ZnVO3 (space group Cmcm); GGA-PBEsol; conduction-band effective mass 1.50 m_0
K2CdSiTe4(1 0 0) surface (space group I-42m), 4.2 Å thick layer; LDA; IP 5.30 eV
Ag6Al(0001) surface (space group R-3), 4.7 Å thick layer; LDA; workfunction 4.74 eV
Sr8N4O(0 0 1) surface (space group F-43m), 5.4 Å thick layer; LDA (remark: doubtful); workfunction 2.59 eV
NbNiSi (space group P4/nmm); GGA-PBEsol; calculated E_gap 0.00 eV
YPd2Sb (space group P63/mmc), (10-10) surface, 11.7 Å film; SevenNet-0 (machine-learned potential); specific surface energy 1.16 J/m²
Hf5Ga (space group Cmmm), Pb_Ga center, 1/6 substitution; GGA-PBEsol; DOS near EF (about ±0.4 eV) 1.010 states/eV per atom
Ag2Co2TeO6 (space group C2/m); r²SCAN; optical absorption threshold at 10 per micron 3.523 eV; optical reflectivity at a wavelength of 589 nm 14.83 %; optical constant n at 589 nm 2.234; imaginary part of the refractive index at 589 nm 0.183; optical constant n at 193 nm 1.807; imaginary part of the refractive index at 193 nm 1.209
Ta5Si3 (space group Fmmm), Cd_Ta center (4-fold site), 1/20 substitution; PET-OMat-S (machine-learned potential); energy of substitution 3.09 eV
Ga6NP3As2 (space group Pm), neutral As vacancy (site 1 of 2), 24-atom cell; GGA-PBEsol (remark: doubtful); total magnetization of the cell 0.119 μ_B; largest single-site spin moment (m_max) 0.011 μ_B
InGa7Te2Se6 (space group P1), neutral V_Se center (site 5 of 6), 32-atom host supercell; HISS; calculated maximum bandgap in the neighbourhood of the Fermi energy 1.278 eV; calculated HOMO-LUMO gap 1.278 eV
VPdAu (space group I4mm); r²SCAN; compression modulus 185 GPa
FePtAu4 (space group C2/m); GGA-PBEsol; DOS near EF (about ±0.4 eV) 0.687 states/eV per atom; DOS spin polarization near EF -52.99 %; largest single-site spin moment (m_max) 3.024 μ_B
Na2SnBr4 (space group Cmmm); r2SCANh; calculated maximum bandgap in the neighbourhood of the Fermi energy 3.461 eV; calculated HOMO-LUMO gap 3.461 eV
HfTi5Nb2N8 (space group I4/mmm), Fe_Ti center (site 1 of 2), Fe doping level: 10%; AM05; DOS near EF (about ±0.4 eV) 0.449 states/eV per atom; DOS spin polarization near EF -4.24 %; total magnetization of the cell 3.35 μ_B; largest single-site spin moment (m_max) 2.942 μ_B
NaCl-type LiI(1 1 0) surface, 8.4 Å thick layer; HSE06; calculated lowest direct bandgap 4.748 eV; vs measured: bulk LiI (Fm-3m): band gap = 5.9 eV
delta1-MoN, Sb_Mo center, Sb doping level: 12.5%; GGA-PBEsol; DOS near EF (about ±0.4 eV) 0.508 states/eV per atom
Ag7In (space group Fm-3m), Mg_In center, 1/4 substitution; HSE06; DOS near EF (about ±0.4 eV) 0.220 states/eV per atom
IrGaO4 (space group I41md); GGA-PBEsol; DOS near EF (about ±0.4 eV) 0.386 states/eV per atom
Li2SrSe2(11-20) surface (space group P-3m1), 6.4 Å thick layer; LDA; calculated E_gap 2.18 eV
TiMo3S6Se2 (space group Pmm2), neutral V_S center (next to 2 Mo and 1 Ti), 24-atom supercell, elemental reference states; r2SCAN+D3(BJ); defect formation energy 2.58 eV
Sc8SnBi3 (space group I4mm); r²SCAN; V/N 24.4 Å³ per atom
Ti4GaC2S (space group P-6m2), neutral V_Ti center (site 1 of 2), 32-atom supercell, elemental reference states; r²SCAN; defect formation energy 4.74 eV
Sb2SeTe2, neutral Te_Se center in a sheet, 20-atom host supercell; rVV10 (remark: doubtful); electron affinity 4.66 eV